DFT results

According to PBEsol, Mg2Pb3 (space group R-3m) (+3.6% shear strain between [0001] and [11-20]) has a lowest zone-center optical phonon frequency (negative if imaginary) of 13.86 cm^-1.
According to r2SCAN, VRh (space group P2/m) (+2% biaxial strain in the (001) plane, other dimensions held) has a lowest zone-center optical phonon frequency (negative if imaginary) of 112.7 cm^-1.